The reaction O-H* + Hf(NEtMe)4 → O-Hf(NEtMe)3* + HNEtMe (first ligand exchange) on hydroxylated monoclinic ZrO2(001), with 7.5 bridging OH per nm² (simulation cell of area 1.07 nm²) was studied in rev-vdW-DF2//r2SCAN+rVV10 (remark: r2SCAN+rVV10 missed its lab check on barriers; crowded by its periodic images), where its E(TS) − E(adsorbed reactants) equals 0.02 eV, its energy of the transition state with respect to the infinitely separated reactants equals -1.87 eV and its reverse activation barrier E_a,r with respect to the adsorbed products equals 0.27 eV.

The reaction NH2* + aniline → NHPh* + NH3 on NH2/H-terminated Si(100)-(2×1) (one of each per dimer, all NH2 on the same side of the dimer row) (supercell area of 1.18 nm²) was studied in ωB97M-V//r2SCAN+rVV10 (remark: r2SCAN+rVV10 missed its lab check on barriers), where its E_TS − E_IS, with the adsorbed state as initial state (IS) equals 1.64 eV and its apparent activation energy relative to the separated reactants equals 0.96 eV.

Within optB88-vdW//r2SCAN+rVV10, the reaction O-H* + MoOF4 → O-MoOF3* + HF on non-crystalline SiO2 with 4.1 surface OH groups per square nanometer (supercell area of 1.45 nm²) (remark: r2SCAN+rVV10 missed its lab check on barriers; one patch of a glass that a learned potential made; the slab has a lower form) is found to have an E_TS − E_IS, with the adsorbed state as initial state (IS) of 0.44 eV and an apparent activation energy relative to the separated reactants of -0.54 eV.

The etch step (*Si)2GeF2 + HF(g) → (*Si)GeF3 + *SiH (HF breaking the Ge-Si back bond; once the site has reacted with 1 HF) on Si0.5Ge0.5(100)-(2×1), with one H on each dimer atom (at a site where one Ge atom starts bonded to F at 1.74, F at 1.76, Si at 2.39, Si at 2.39 Å, 1.22 nm² cell) was studied in RPBE//r2SCAN+rVV10 (remark: r2SCAN+rVV10 missed its lab check on barriers; one random arrangement of the alloy), where its forward activation barrier starting from the adsorbed reactant equals 1.90 eV, its E_TS relative to the separated reactants equals 1.78 eV and its reverse reaction barrier equals 1.67 eV.

Within rev-vdW-DF2//r2SCAN+rVV10, the reaction HfCp(NMe2)3 → C11H22HfN3* + H* (by C-H scission; HfCp(NMe2)3 = (cyclopentadienyl)tris(dimethylamido)hafnium) on bare Mo(110) (1.12 nm² cell) (remark: r2SCAN+rVV10 missed its lab check on barriers; crowded by its periodic images) is found to have an E_TS − E_IS, with the adsorbed state as initial state (IS) of 0.39 eV and an apparent activation energy relative to the separated reactants of -2.50 eV.

Within r2SCAN+rVV10, the reaction Si-N + NH3 → Si-NH2 + H-N of one molecule with one Si-N bond in Si3N4 in non-crystalline form (for one representative 1.74 Å Si–N bond, attacked Si coordinated by 4 N, leaving N by 3 Si, at 118° and 124° to the breaking bond) (remark: barely checked against measurements; a learned potential made the glass; other bonds change too; probably about 0.2 eV too low, to judge by coupled cluster on molecules; the highest of 2 saddles; includes the molecule's move from another atom, where it may react more easily; the attacked bond doesn't fully break; a higher saddle may lie on the way) is found to have a ΔE‡ relative to the molecule's lowest minimum beside the bond of 1.43 eV.

The etch step CF4(g) → CF2 (on 1 O) + 2 F (each on 1 Ti) (CF4 breaking its C-F bond) on pristine TiO2-terminated (001) facet of SrTiO3 in its tetragonal phase (cell area 1.21 nm²) was studied in ωB97M-V//r2SCAN+rVV10 (remark: not checked against measurements), where its forward activation barrier starting from the adsorbed reactant equals 2.26 eV, its E_TS relative to the separated reactants equals 1.93 eV, its reverse reaction barrier equals 4.12 eV and its effective barrier, defined as the largest rise from any state to a later state equals 2.26 eV.

The reaction SiMe3(NMe2) → SiMe3* + NMe2* (SiMe3(NMe2) = (dimethylamino)trimethylsilane) on bare tetragonal W2N(001), of the β-Mo2N type (supercell area of 1.46 nm²) was studied in r2SCAN+rVV10 (remark: this method missed its lab check on barriers; a lower path may exist; a structure isn't fully relaxed; the slab has a lower form), where its E_TS − E_IS, with the adsorbed state as initial state (IS) equals 0.85 eV and its apparent activation energy relative to the separated reactants equals -0.91 eV.

The reaction Zr(NMe2)4 → C8H23N4Zr* + H* (by C-H scission; Zr(NMe2)4 = tetrakis(dimethylamido)zirconium) on clean Cu(111) (supercell area of 0.88 nm²) was studied in rev-vdW-DF2//r2SCAN+rVV10 (remark: r2SCAN+rVV10 missed its lab check on barriers; crowded by its periodic images), where its E_TS − E_IS, with the adsorbed state as initial state (IS) equals 0.75 eV and its apparent activation energy relative to the separated reactants equals -0.68 eV.

The etch step HCl(g) → Cl (on 1 Hf) + H (on 1 O) (HCl splitting its H-Cl bond, starting over Hf and O) on clean monoclinic HfO2(-111) surface (cell area 1.31 nm²) was studied in r2SCAN+rVV10 (remark: not checked against measurements; no saddle was found), where its activation barrier from the start of the path equals 0.00 eV.

The reaction NH3(g) → NH2* + H* (dissociative adsorption) at neighbouring atoms of two dimers in one row (bare Ge and bare Ge) on clean Ge(001) 2×1 (surface supercell of 2.56 nm²) was studied in RPBE//r2SCAN+rVV10 (remark: r2SCAN+rVV10 missed its lab check on barriers), where its surface reaction barrier from the adsorbed reactant, E_act equals 1.32 eV, its TS energy vs. separated reactants equals 0.66 eV and its E_a,rev equals 0.81 eV.

Within r2SCAN+rVV10, the reaction SiCl4(g) → SiCl3* + Cl* (dissociative adsorption; SiCl3 goes to the C atom and Cl to the Si atom) at an atom of a step's edge and the lower terrace's nearest (bare C and bare Si) on otherwise hydrogen-terminated 4H-SiC(0001) surface with steps one bilayer high (surface supercell of 2.62 nm²) (remark: this method missed its lab check on barriers) is found to have a surface reaction barrier from the adsorbed reactant, E_act of 0.18 eV, a TS energy vs. separated reactants of -0.18 eV, an E_a,rev of 2.08 eV and an energetic span of the reaction path (largest rise from any state to a later one) of 0.18 eV.

Within HSE06-D3(BJ)//r2SCAN+rVV10, the reaction OH* + BuPO3H2 → O2P(OH)Bu* + H2O (BuPO3H2 = butylphosphonic acid) on non-crystalline Ta2O5 with 4.7 surface OH groups per square nanometer (supercell area of 1.27 nm²) (remark: r2SCAN+rVV10 missed its lab check on barriers; a higher saddle may lie on the way; a lower path may exist; one patch of a glass that a learned potential made; the slab has a lower form) is found to have an E_TS − E_IS, with the adsorbed state as initial state (IS) of 0.09 eV and an apparent activation energy relative to the separated reactants of -2.19 eV.